At the DFT-PBE level, TmVB2 (P63/mmc) (remark: 4f levels left out) shows a computed Eg sampled on the k-grid (possibly larger than the full-zone gap, set to 0 when less than 0.1 eV) of 0.00 eV.
At the PBE+U level, Fe9Ni3O16 (Pmm2) shows a computed Eg sampled on the k-grid (possibly larger than the full-zone gap, set to 0 when less than 0.1 eV) of 1.69 eV.
At the DFT-r2SCAN level, LaMn4Co3O12 (Im-3) shows a computed Eg sampled on the k-grid (possibly larger than the full-zone gap, set to 0 when less than 0.1 eV) of 0.00 eV.
At the DFT-r2SCAN level, Na4Fe3O6 (C2/m) shows a computed Eg sampled on the k-grid (possibly larger than the full-zone gap, set to 0 when less than 0.1 eV) of 0.83 eV.
According to DFT-r2SCAN, Na8Li6Fe2O9 (P1) has a computed Eg sampled on the k-grid (possibly larger than the full-zone gap, set to 0 when less than 0.1 eV) of 0.00 eV.
According to DFT-PBE, ErNiGe3 (Cmmm) (remark: 4f levels left out) has a computed Eg sampled on the k-grid (possibly larger than the full-zone gap, set to 0 when less than 0.1 eV) of 0.00 eV.
At the PBE+U level, CoWO3F (P21/c) shows a computed Eg sampled on the k-grid (possibly larger than the full-zone gap, set to 0 when less than 0.1 eV) of 2.08 eV.
According to PBE+U, Ag2FeGaF7 (Imma) has a computed Eg sampled on the k-grid (possibly larger than the full-zone gap, set to 0 when less than 0.1 eV) of 1.03 eV.